Relaxed structures from a DFT study of a Si vacancy near the interface of SiO2 on relaxed Si0.5Ge0.5(001)

They can include metastable forms and reference structures, such as a clean host or a free molecule. Learned potentials proposed many of the starting structures, and made any amorphous part.

A periodic cell (Ge94H8O144Si177, charge -1, net moment 1 μB), relaxed in HSE06:
423
Lattice="11.1006 11.1006 0 -11.1006 11.1006 0 0.0499 0.6202 30.3851" pbc="T T T"
H 2.723 8.359 0.016
O -0.589 5.526 0.167
O -8.08 11.41 0.227
O -0.719 16.623 0.177
O 5.4 9.174 0.428
O -10.766 11.195 0.422
O -0.178 11.46 0.353
Ge 1.699 7.351 0.538
O 3.59 10.978 0.452
Si -9.515 12.23 0.521
Ge 6.732 12.245 0.539
Ge -4.719 12.272 0.558
Ge 1.679 18.392 0.553
O -6.319 9.4 0.686
Si 4.731 15.9 0.743
Si 4.675 4.78 0.755
Si -4.485 6.385 0.757
Si -1.228 10.287 0.811
Si 0.946 12.562 0.798
Si -4.489 17.368 0.796
Si -1.414 4.325 0.89
Si 10.168 10.248 0.874
Si -1.621 15.511 0.94
Si 5.898 8.301 1.73
Si -5.464 8.42 1.723
Si 2.727 11.434 1.805
Ge 0.259 2.795 1.948
Si 2.868 5.77 1.925
Ge 0.071 8.583 1.942
Ge 5.678 14.023 1.919
Si 2.859 16.803 1.915
Si -2.987 11.275 1.989
Si 8.4 11.282 2.025
Ge -5.702 13.969 2.033
Ge -0.143 14.113 2.126
Ge 0.213 19.654 2.082
Si -2.828 5.602 2.275
Si -2.934 16.696 2.381
Si 1.52 4.335 3.308
Ge -6.912 7.177 3.278
Ge 4.262 7.212 3.253
Si -4.2 9.764 3.289
Si 7.087 9.754 3.261
Si 1.532 9.908 3.285
Ge -7.308 12.463 3.265
Ge 4.144 12.699 3.281
Si 1.447 15.452 3.325
Ge -1.326 1.59 3.411
Ge -1.374 7.163 3.356
Si -9.495 10.005 3.427
Ge -1.578 12.658 3.431
Ge -1.365 18.242 3.388
Si 6.981 15.277 3.535
Si -4.251 15.215 3.566
Ge -5.644 11.21 4.635
Ge 5.589 11.177 4.598
Ge -5.569 5.677 4.725
Ge 0.051 5.681 4.681
Si -2.774 8.525 4.73
Si 2.861 8.55 4.696
Ge 0.009 11.227 4.665
Si 2.792 14.079 4.715
Ge 0.037 16.789 4.749
Si 2.809 2.965 4.76
Ge 5.5 5.68 4.765
Si -8.262 8.539 4.768
Si 8.385 8.513 4.79
Ge -11.057 11.201 4.785
Si -2.682 2.924 4.858
Si -2.818 14.003 4.932
Ge 1.426 1.577 6.149
Ge -4.107 7.077 6.11
Ge 1.475 7.107 6.068
Si -1.394 9.876 6.099
Si 4.188 9.897 6.088
Ge 1.419 12.65 6.08
Ge 6.998 12.561 6.099
Si 4.128 15.433 6.127
Ge -4.107 18.172 6.12
Ge 1.463 18.202 6.128
Si 4.107 4.335 6.17
Si -1.345 4.352 6.154
Si -6.926 9.873 6.153
Si 9.715 9.878 6.175
Ge -4.2 12.533 6.161
Si -1.385 15.425 6.155
Ge 0.032 2.976 7.547
Si -2.742 5.686 7.513
Si 2.769 5.7 7.532
Ge -5.511 8.513 7.51
Ge 0.033 8.512 7.476
Ge 5.579 8.527 7.488
Si -8.304 11.238 7.52
Si -2.754 11.196 7.522
Si 2.804 11.239 7.473
Si 8.344 11.208 7.547
Ge 5.583 14.045 7.462
Ge -5.553 14.052 7.518
Ge 0.034 14.057 7.513
Si -2.75 16.779 7.53
Si 2.784 16.775 7.53
Ge 0.039 19.612 7.533
Si -4.104 4.303 8.877
Si 1.429 4.337 8.924
Ge -1.393 7.108 8.897
Ge 4.152 7.118 8.883
Si -9.65 9.877 8.918
Si -4.102 9.854 8.909
Si 1.452 9.873 8.876
Si 6.976 9.868 8.908
Ge -1.392 12.635 8.888
Ge -6.963 12.653 8.924
Ge 4.153 12.656 8.879
Ge 9.703 12.651 8.908
Si -4.11 15.402 8.898
Si 1.435 15.413 8.905
Ge -1.4 18.199 8.915
Ge 4.159 18.199 8.887
Ge 0.002 5.675 10.297
Si -2.768 8.509 10.289
Si 2.799 8.515 10.286
Si 8.319 8.514 10.285
Ge -5.503 11.243 10.289
Ge 0.046 11.235 10.285
Ge 5.58 11.249 10.288
Si -8.308 14.083 10.3
Si -2.736 14.051 10.28
Si 2.804 14.07 10.28
Si 8.352 14.059 10.286
Ge -5.534 16.788 10.263
Ge 0.011 16.759 10.288
Ge 5.571 16.773 10.262
Si 2.807 19.603 10.293
Ge 0.037 22.344 10.304
Si -1.404 9.872 11.637
Si -1.417 20.975 11.639
Si -1.406 4.307 11.686
Ge -4.132 7.089 11.674
Ge 1.441 7.071 11.67
Si -6.92 9.874 11.653
Si 4.167 9.883 11.657
Ge -9.651 12.686 11.706
Ge -4.084 12.667 11.696
Ge 1.459 12.678 11.693
Ge 7.002 12.674 11.697
Si -6.946 15.444 11.665
Si -1.397 15.401 11.683
Si 4.153 15.434 11.661
Ge -4.137 18.2 11.678
Ge 1.444 18.16 11.666
Si -2.783 5.661 13.043
Ge -0.026 8.48 12.994
Si -8.242 11.254 13.029
Si 2.853 11.258 13.04
Si -2.774 16.768 13.033
Ge -0.025 19.577 12.983
Ge 0.027 3 13.118
Si 2.781 5.644 13.086
Ge -5.561 8.5 13.078
Ge 5.534 8.509 13.081
Si -2.715 11.233 13.061
Si 8.373 11.237 13.06
Ge -5.494 14.146 13.053
Ge 0.037 14.095 13.111
Ge 5.596 14.144 13.064
Si 2.782 16.736 13.085
Si 1.397 9.882 14.269
Si 1.401 20.977 14.259
Ge -1.389 7.003 14.413
Si -4.064 9.832 14.404
Si 7.029 9.844 14.412
Ge -6.835 12.677 14.421
Ge 4.259 12.679 14.438
Ge -1.382 18.108 14.412
Ge 4.069 7.099 14.47
Ge -1.387 12.672 14.479
Ge 9.705 12.67 14.479
Si -4.153 15.542 14.502
Si 6.937 15.539 14.516
Ge 4.067 18.196 14.468
Si 1.459 4.315 14.561
Si 1.457 15.414 14.565
Si 2.615 8.528 15.734
Si 2.613 19.625 15.734
Si -2.717 8.457 15.772
Ge -5.375 11.233 15.8
Ge 0.095 11.211 15.771
Ge 5.718 11.236 15.822
Si -2.775 14.136 15.807
Si 8.315 14.123 15.814
Si -2.707 19.57 15.765
Ge 0.102 22.311 15.759
Ge 5.522 5.838 15.948
Si -8.263 13.965 15.888
Si 2.827 13.969 15.9
Ge 0.051 5.734 15.96
Ge 0.052 16.84 15.967
Ge 5.51 16.944 15.961
Si -0.914 9.411 16.95
Ge -7.345 10.259 16.855
Ge 3.745 10.26 16.87
Si -9.075 11.952 16.967
Si 2.017 11.954 16.977
Si -0.902 20.519 16.953
Si 0.819 7.755 17.084
Si -3.966 12.662 17.149
Si 0.823 18.856 17.105
Si 6.958 7.321 17.242
Si 7.125 12.665 17.177
Si -6.872 15.359 17.233
Si 4.21 15.372 17.246
Ge -1.279 4.15 17.32
Si -4.151 7.315 17.267
Ge -1.279 15.263 17.334
H -0.296 3.077 17.809
H -0.294 14.194 17.826
O -2.738 12.048 18.082
O 8.332 12.044 18.132
O -3.468 6.19 18.214
O -3.444 17.324 18.207
O 3.276 5.067 18.345
O -4.714 8.456 18.318
O 6.37 8.472 18.271
H -7.16 9.876 18.317
H 3.923 9.874 18.333
Si -5.609 13.731 18.398
Si 5.477 13.75 18.409
O 3.26 16.173 18.368
O -1.314 9.858 18.49
O -1.282 20.987 18.491
O -9.269 11.851 18.628
O 1.82 11.858 18.638
O 1.04 7.657 18.734
O -6.779 12.657 18.816
O 4.307 12.671 18.81
O 1.04 18.763 18.757
Si -2.305 5.45 19.047
Si -2.302 16.575 19.061
Si -2.194 11.014 19.196
Si 8.913 11.004 19.223
O 0.858 5.18 19.47
O 2.227 3.008 19.621
Si 2.345 4.586 19.581
O -1.279 6.595 19.587
Si -8.214 12.655 19.557
Si 2.878 12.664 19.562
O 2.208 14.114 19.639
Si 2.357 15.692 19.626
O 0.879 16.311 19.57
O -1.272 17.706 19.619
Si 0.319 6.672 19.794
Si -4.558 9.109 19.79
Si 6.547 9.072 19.763
O -3.522 10.341 19.839
O -4.927 14.204 19.79
O 6.127 14.233 19.813
Si 0.324 17.805 19.848
O 7.618 10.27 19.864
O -3 4.758 20.346
O -6.012 9.628 20.311
O 5.119 9.634 20.31
O -1.257 11.773 20.299
O 9.826 11.771 20.34
O -3.021 15.892 20.349
O 7.01 7.897 20.794
Si -4.445 15.306 20.845
O -4.05 8.007 20.879
Si 6.66 15.326 20.855
O -5.594 16.441 20.903
O 5.565 16.51 20.928
O 2.924 5.04 21.007
O 3.889 7.441 21.036
O 3.164 12.143 21.048
O 2.991 16.102 21.042
O -7.949 12.144 21.051
O 3.878 18.53 21.087
O 0.668 7.089 21.307
O 0.642 18.271 21.359
Si 4.147 5.924 21.531
Si -6.813 8.923 21.539
Si 4.329 8.914 21.534
Si 4.185 17.021 21.575
Si -0.676 11.404 21.773
Si 10.405 11.432 21.823
O -8.123 9.737 21.981
O 3.049 9.747 22.028
O -1.162 9.885 21.989
O 0.925 11.409 22.026
O -10.194 11.467 22.062
O -1.158 21.016 22.07
Si -8.598 11.27 22.232
Si 2.522 11.27 22.233
O -4.258 14.561 22.253
O 6.817 14.595 22.273
Si 6.817 7.884 22.403
Si -4.297 8.026 22.481
O 5.433 8.689 22.72
O -5.727 8.761 22.75
Si 0.479 6.851 22.887
O -1.329 12.375 22.873
O 9.731 12.398 22.916
O -4.31 17.49 22.993
Si 0.523 18.03 22.95
O 4.131 5.863 23.141
O -4.271 6.526 23.052
O 8.038 8.562 23.136
O 4.183 16.92 23.185
O -0.118 5.397 23.252
O -3.154 8.815 23.257
Si -1.587 9.105 23.322
O -0.14 16.6 23.287
Si -1.59 20.191 23.371
O -0.626 7.848 23.472
O -0.454 19.103 23.634
O 1.873 7.079 23.659
O -8.019 11.697 23.68
O 3.05 11.761 23.68
O 1.953 18.153 23.67
Si -4.578 14.125 23.768
Si 6.48 14.194 23.794
O -5.923 13.254 23.856
O 5.107 13.368 23.911
Si -1.814 13.07 24.243
O -1.272 3.435 24.348
Si 3.156 6.371 24.328
O -3.419 13.141 24.288
Si 9.215 13.075 24.285
O 7.612 13.174 24.302
O -1.234 14.549 24.256
Si 3.209 17.437 24.373
Si -1.017 4.99 24.535
Si -3.989 5.95 24.539
Si -1.028 16.099 24.539
Si -4.023 16.979 24.506
O -1.422 9.974 24.63
O -2.396 5.811 24.666
O 9.33 9.965 24.683
Si -7.046 12.482 24.716
Si 4.011 12.524 24.743
O -4.656 15.491 24.653
O 6.452 15.571 24.661
O -2.427 16.888 24.672
O 2.762 5.08 25.185
O 3.898 7.438 25.279
O 2.777 16.169 25.255
O 3.954 18.511 25.313
O -7.941 13.607 25.427
O 3.113 13.594 25.539
O -4.578 7.012 25.619
O 6.461 6.953 25.553
O -1.315 12.32 25.583
O 9.659 12.3 25.629
O 4.69 11.534 25.844
O -0.217 5.247 25.902
Si 9.987 10.747 25.892
Si -0.92 10.788 25.882
O -6.388 11.55 25.88
O -0.251 16.3 25.93
O 0.493 21.631 25.901
O 0.685 10.642 26.031
Si 3.151 3.906 26.204
Si 5.148 7.578 26.3
Si 3.172 15.009 26.296
Si -5.919 7.595 26.352
O 5.248 9.133 26.745
O -5.882 9.15 26.819
O -6.565 15.282 26.977
O 4.606 15.277 26.982
O -8.283 10.27 27.07
Si -6.69 10.534 27.127
Si 4.516 10.536 27.127
O -1.603 10.178 27.214
Si -9.756 10.853 27.241
O 2.036 3.827 27.327
O 9.387 10.179 27.28
O 2.927 10.318 27.341
Si 1.45 10.922 27.432
Si -0.492 5.083 27.478
O -9.878 12.439 27.483
O 2.139 14.979 27.508
Si -0.519 16.166 27.51
O 4.928 6.692 27.633
O 1.363 12.501 27.689
O 4.974 17.79 27.673
O -1.984 5.609 27.837
O -0.365 3.522 27.95
O -2.029 16.64 27.856
O -0.312 14.626 28.013
Si 1.089 2.811 28.112
Si 5.177 16.248 28.138
Si -5.985 16.256 28.124
O 0.603 6.018 28.226
Si 1.156 13.977 28.277
O -4.438 15.812 28.262
O 6.726 15.82 28.291
O 0.535 17.15 28.251
O 5.062 11.129 28.548
O 0.633 21.191 28.469
Si -0.922 9.672 28.592
O 0.629 10.173 28.604
O -6.387 11.116 28.625
Si -0.933 20.777 28.607
O -0.847 8.082 28.777
O -0.937 19.193 28.838
Si -3.098 5.414 28.992
Si -3.162 16.466 28.994
Si 0.218 7.03 29.433
Si 0.126 18.131 29.48
O 1.559 2.769 29.637
O 4.385 5.014 29.556
O 4.43 16.095 29.56
O -3.655 6.802 29.662
H -4.025 13.41 29.657
H 7.434 13.413 29.659
O -3.685 17.855 29.683
O -1.777 10.306 29.795
O 1.524 13.945 29.838
O 9.489 10.406 29.864
O -2.445 4.436 30.124
Si 5.105 11.254 30.195
O -2.556 15.495 30.158
Si -6.523 11.428 30.26
H 2.749 19.966 30.329

A periodic cell (Ge94H8O144Si177, charge -2), relaxed in HSE06:
423
Lattice="11.1006 11.1006 0 -11.1006 11.1006 0 0.0499 0.6202 30.3851" pbc="T T T"
H 2.701 8.364 0.003
O -0.586 5.485 0.134
O -8.041 11.314 0.18
O -0.698 16.603 0.154
O 5.386 9.18 0.427
O -10.717 11.209 0.434
O -0.174 11.463 0.354
Ge 1.693 7.348 0.539
O 3.583 10.99 0.452
Ge 6.738 12.241 0.546
O -6.244 9.367 0.642
Si -9.413 12.186 0.635
Ge -4.7 12.294 0.564
Ge 1.673 18.403 0.567
Si 4.732 15.895 0.745
Si 4.7 4.798 0.751
Si -4.476 6.368 0.763
Si -1.228 10.294 0.818
Si 0.943 12.568 0.812
Si -4.48 17.39 0.788
Si -1.408 4.304 0.9
Si 10.213 10.261 0.877
Si -1.617 15.521 0.937
Si 5.904 8.315 1.729
Si -5.442 8.399 1.724
Si 2.726 11.438 1.813
Si 2.873 5.767 1.918
Ge 0.067 8.583 1.943
Ge 5.679 14.021 1.922
Si 2.859 16.805 1.911
Ge 0.249 2.78 1.971
Si -2.986 11.28 1.996
Si 8.422 11.285 2.023
Ge -5.645 14.023 2.04
Ge -0.148 14.12 2.133
Ge 0.205 19.645 2.107
Si -2.819 5.595 2.277
Si -2.925 16.718 2.373
Ge -7.362 12.557 3.087
Ge 4.267 7.212 3.247
Si 1.508 4.346 3.306
Ge -6.929 7.189 3.28
Si -4.216 9.775 3.288
Si 7.096 9.763 3.257
Si 1.531 9.907 3.287
Si -9.459 10.036 3.309
Ge 4.144 12.702 3.287
Si 1.444 15.459 3.326
Ge -1.328 1.581 3.44
Ge -1.386 7.173 3.36
Ge -1.58 12.661 3.437
Ge -1.374 18.251 3.369
Si 6.98 15.276 3.539
Si -4.214 15.239 3.554
Ge -5.731 11.246 4.544
Ge 5.593 11.18 4.598
Si 2.821 2.971 4.726
Ge -5.58 5.682 4.716
Ge 0.043 5.692 4.678
Si -2.79 8.536 4.728
Si 2.863 8.548 4.693
Si -8.331 8.555 4.73
Ge -11.035 11.146 4.749
Ge 0.007 11.228 4.666
Si 2.787 14.083 4.716
Ge 0.023 16.797 4.743
Ge 5.506 5.678 4.757
Si 8.385 8.514 4.789
Si -2.69 2.921 4.867
Si -2.823 14.004 4.936
Ge 1.427 1.565 6.101
Ge -4.118 7.079 6.105
Ge 1.47 7.112 6.066
Si -6.962 9.88 6.098
Si -1.405 9.881 6.096
Si 4.188 9.898 6.085
Ge -4.247 12.522 6.11
Ge 6.992 12.563 6.109
Ge 1.417 12.651 6.081
Si 4.123 15.437 6.129
Ge -4.111 18.175 6.113
Ge 1.463 18.196 6.122
Si 4.096 4.337 6.154
Si -1.349 4.357 6.151
Si 9.713 9.887 6.168
Si -1.388 15.426 6.153
Ge 0.041 2.966 7.519
Si -2.749 5.69 7.508
Si 2.767 5.703 7.523
Ge -5.535 8.533 7.475
Ge 0.026 8.518 7.472
Ge 5.577 8.527 7.487
Si -8.313 11.24 7.495
Si -2.784 11.206 7.495
Si 2.802 11.239 7.472
Si 8.34 11.203 7.547
Ge 5.575 14.047 7.464
Ge -5.562 14.052 7.499
Ge 0.029 14.059 7.512
Si -2.756 16.78 7.526
Si 2.772 16.771 7.531
Ge 0.032 19.609 7.522
Si -4.109 4.307 8.875
Si 1.425 4.334 8.909
Ge -1.399 7.111 8.892
Ge 4.145 7.121 8.879
Si -9.655 9.879 8.902
Si -4.118 9.857 8.889
Si 1.445 9.876 8.874
Si 6.97 9.869 8.909
Ge -1.411 12.636 8.871
Ge -6.973 12.652 8.905
Ge 4.147 12.657 8.881
Ge 9.703 12.655 8.894
Si -4.119 15.399 8.886
Si 1.431 15.408 8.91
Ge -1.404 18.201 8.909
Ge 4.152 18.208 8.87
Si 2.789 2.982 10.289
Ge -0.001 5.672 10.285
Si -2.78 8.514 10.276
Si 2.792 8.517 10.285
Si 8.314 8.513 10.283
Ge -5.514 11.246 10.276
Ge 0.031 11.239 10.274
Ge 5.573 11.248 10.289
Si -2.745 14.053 10.273
Si 2.797 14.067 10.284
Si 8.351 14.06 10.278
Ge -5.541 16.786 10.255
Ge 0.004 16.759 10.284
Ge 5.563 16.782 10.251
Si 2.8 19.607 10.283
Ge 0.033 22.344 10.293
Si -6.926 9.876 11.646
Si -1.414 9.873 11.629
Si -1.42 20.977 11.633
Si -1.409 4.309 11.681
Ge -4.138 7.092 11.667
Ge 1.435 7.069 11.664
Si 4.159 9.884 11.658
Ge -9.655 12.686 11.697
Ge -4.093 12.666 11.688
Ge 1.449 12.674 11.691
Ge 7 12.676 11.691
Si -6.953 15.444 11.659
Si -1.404 15.4 11.678
Si 4.149 15.439 11.655
Ge -4.144 18.197 11.673
Ge 1.44 18.162 11.66
Si -2.787 5.665 13.038
Ge -0.033 8.48 12.987
Si -8.248 11.255 13.024
Si 2.843 11.256 13.041
Ge -5.5 14.146 13.048
Si -2.781 16.766 13.031
Ge -0.03 19.579 12.979
Ge 0.024 3 13.112
Si 2.777 5.643 13.082
Ge -5.566 8.503 13.073
Ge 5.528 8.507 13.078
Si -2.723 11.233 13.056
Si 8.37 11.236 13.055
Ge 0.03 14.094 13.108
Ge 5.593 14.147 13.057
Si 2.777 16.739 13.081
Si 1.39 9.877 14.27
Si 1.397 20.979 14.257
Ge -1.394 7.005 14.412
Si -4.068 9.833 14.404
Si 7.024 9.842 14.407
Ge -6.84 12.677 14.418
Ge 4.254 12.682 14.432
Ge -1.389 18.108 14.408
Ge 4.063 7.098 14.471
Ge -1.392 12.669 14.477
Ge 9.702 12.671 14.474
Si -4.158 15.54 14.502
Si 6.934 15.541 14.511
Ge 4.065 18.198 14.466
Si 1.454 4.315 14.559
Si 1.453 15.414 14.559
Si 2.609 8.524 15.738
Si 2.609 19.627 15.732
Si -2.72 8.458 15.775
Ge -5.38 11.235 15.801
Ge 0.089 11.208 15.772
Ge 5.715 11.237 15.815
Si -2.78 14.132 15.806
Si 8.312 14.125 15.808
Si -2.716 19.568 15.764
Ge 0.097 22.312 15.759
Si -8.268 13.966 15.886
Si 2.823 13.97 15.899
Ge 0.047 5.736 15.959
Ge 5.518 5.839 15.952
Ge 0.048 16.84 15.961
Ge 5.509 16.944 15.959
Ge -7.35 10.259 16.857
Ge 3.743 10.259 16.866
Si -0.908 20.516 16.947
Si -0.915 9.408 16.955
Si -9.079 11.953 16.967
Si 2.014 11.952 16.974
Si 0.815 7.751 17.096
Si 0.819 18.855 17.1
Si -3.969 12.66 17.153
Si 7.126 12.663 17.171
Si -6.875 15.356 17.233
Si 4.211 15.369 17.242
Ge -1.281 4.149 17.317
Si -4.151 7.313 17.269
Si 6.954 7.321 17.252
Ge -1.28 15.26 17.327
H -0.298 3.077 17.806
H -0.294 14.192 17.822
O -2.746 12.043 18.093
O 8.339 12.048 18.125
O -3.464 6.191 18.219
O -3.444 17.32 18.212
O -4.716 8.451 18.324
O 6.374 8.463 18.296
H -7.165 9.874 18.32
H 3.925 9.876 18.329
O 3.276 5.06 18.353
Si -5.612 13.731 18.399
Si 5.476 13.745 18.403
O 3.272 16.171 18.375
O -1.314 9.857 18.497
O -1.297 20.974 18.488
O -9.273 11.857 18.63
O 1.819 11.854 18.637
O 1.037 7.646 18.747
O -6.777 12.651 18.815
O 4.308 12.665 18.809
O 1.036 18.761 18.754
Si -2.305 5.443 19.05
Si -2.3 16.566 19.058
Si -2.196 11.009 19.204
Si 8.911 11.004 19.215
O 0.863 5.168 19.485
O 2.24 3.003 19.648
Si 2.353 4.581 19.594
O -1.277 6.581 19.602
Si -8.209 12.647 19.56
Si 2.878 12.66 19.559
O 2.211 14.11 19.636
Si 2.363 15.688 19.627
O 0.885 16.306 19.564
O -1.269 17.696 19.621
Si 0.321 6.658 19.809
Si -4.552 9.095 19.799
Si 6.548 9.081 19.78
O -4.945 14.211 19.797
O 6.12 14.232 19.809
Si 0.326 17.798 19.843
O -3.519 10.329 19.852
O 7.607 10.292 19.862
O -3.003 4.749 20.346
O -6.003 9.613 20.331
O 5.114 9.631 20.324
O -1.263 11.772 20.308
O 9.837 11.758 20.33
O -3.018 15.881 20.347
O 7.033 7.932 20.831
Si -4.446 15.31 20.849
O -4.04 7.987 20.878
Si 6.657 15.318 20.855
O -5.582 16.457 20.917
O 5.564 16.504 20.935
O 2.936 5.044 21.016
O -7.94 12.119 21.048
O 3.161 12.142 21.048
O 2.991 16.092 21.049
O 3.895 7.442 21.081
O 3.874 18.52 21.098
O 0.668 7.069 21.326
O 0.649 18.258 21.355
Si 4.157 5.921 21.557
Si -6.8 8.906 21.56
Si 4.328 8.923 21.558
Si 4.184 17.011 21.584
Si -0.681 11.405 21.782
Si 10.415 11.408 21.811
O -8.1 9.728 22.017
O 3.043 9.754 22.04
O -1.154 9.883 21.998
O 0.921 11.422 22.033
O -10.184 11.441 22.057
O -1.152 20.99 22.052
Si -8.588 11.262 22.241
Si 2.518 11.279 22.239
O -4.261 14.568 22.259
O 6.809 14.578 22.268
Si 6.826 7.924 22.439
Si -4.276 7.993 22.483
O 5.435 8.72 22.745
O -5.708 8.721 22.761
Si 0.495 6.845 22.911
O -1.343 12.372 22.881
O 9.739 12.37 22.904
Si 0.527 18.01 22.945
O -4.303 17.524 23.014
O -4.233 6.492 23.052
O 4.138 5.827 23.165
O 8.03 8.614 23.198
O 4.19 16.909 23.194
O -0.099 5.399 23.301
O -3.135 8.788 23.255
Si -1.573 9.101 23.332
O -0.129 16.577 23.282
Si -1.57 20.195 23.379
O -0.594 7.861 23.492
O -0.463 19.074 23.623
O 1.897 7.069 23.669
O -8.021 11.721 23.683
O 3.046 11.773 23.684
O 1.956 18.142 23.666
Si -4.585 14.143 23.777
Si 6.486 14.173 23.792
O -5.95 13.305 23.872
O 5.089 13.391 23.922
Si -1.837 13.068 24.248
O -1.376 3.45 24.254
O -3.442 13.134 24.286
O 7.586 13.1 24.268
Si 9.193 13.057 24.256
O -1.266 14.55 24.257
Si 3.165 6.348 24.352
Si 3.209 17.429 24.379
Si -1.024 16.096 24.54
Si -4.005 17 24.521
Si -1.023 4.966 24.559
Si -3.956 5.937 24.551
O -1.432 9.979 24.636
O -2.361 5.851 24.718
O 9.438 9.997 24.678
Si -7.053 12.499 24.731
O -4.63 15.509 24.66
O 6.518 15.544 24.668
O -2.407 16.912 24.671
Si 4.005 12.532 24.753
O 2.749 5.069 25.219
O 3.915 7.421 25.288
O 2.772 16.162 25.257
O 3.952 18.504 25.317
O -7.957 13.596 25.474
O -4.579 6.997 25.608
O 6.481 6.97 25.572
O -1.339 12.323 25.59
O 9.674 12.338 25.617
O 3.102 13.591 25.556
O 4.691 11.537 25.843
O -0.218 5.084 25.938
Si -0.933 10.793 25.891
Si 10.05 10.796 25.901
O -6.365 11.552 25.863
O -0.239 16.286 25.925
O 0.558 21.735 25.933
O 0.673 10.66 26.032
Si 3.154 3.902 26.246
Si -5.912 7.59 26.348
Si 5.158 7.582 26.314
Si 3.172 15.01 26.307
O 5.241 9.14 26.749
O -5.856 9.148 26.792
O -6.537 15.291 26.966
O 4.613 15.285 26.973
O -8.238 10.288 27.102
Si -6.643 10.54 27.123
Si 4.51 10.544 27.131
O -1.611 10.176 27.22
O 9.439 10.204 27.273
O 2.918 10.331 27.332
Si -9.703 10.883 27.301
O 2.085 3.832 27.414
Si 1.441 10.932 27.436
Si -0.466 5.034 27.529
O 2.151 14.983 27.527
Si -0.508 16.182 27.511
O 4.938 6.698 27.644
O -9.81 12.452 27.621
O 1.352 12.509 27.7
O 4.985 17.792 27.672
O -2.018 16.654 27.846
O -1.964 5.559 27.862
O -0.302 14.646 28.026
O -0.29 3.517 28.11
Si 5.186 16.248 28.139
Si -5.967 16.259 28.127
O 0.611 6.052 28.192
O 0.544 17.183 28.228
Si 1.177 2.822 28.262
Si 1.159 13.986 28.294
O -4.418 15.822 28.25
O 6.733 15.813 28.284
O 5.052 11.139 28.55
O 0.671 21.158 28.475
Si -0.929 9.672 28.601
O 0.623 10.17 28.6
O -6.291 11.118 28.604
Si -0.905 20.79 28.613
O -0.861 8.083 28.79
O -0.942 19.207 28.852
Si -3.093 5.391 29.008
Si -3.148 16.48 28.99
Si 0.214 7.028 29.429
Si 0.137 18.145 29.477
O 4.405 5.013 29.555
O 4.437 16.09 29.557
O -3.648 6.786 29.663
H -3.983 13.393 29.658
H 7.418 13.407 29.654
O -3.672 17.87 29.674
O 1.69 2.789 29.771
O -1.779 10.317 29.8
O 9.528 10.452 29.853
O 1.529 13.949 29.852
O -2.466 4.415 30.153
Si 5.1 11.263 30.201
Si -6.466 11.405 30.247
O -2.547 15.504 30.15
H 2.749 19.978 30.354
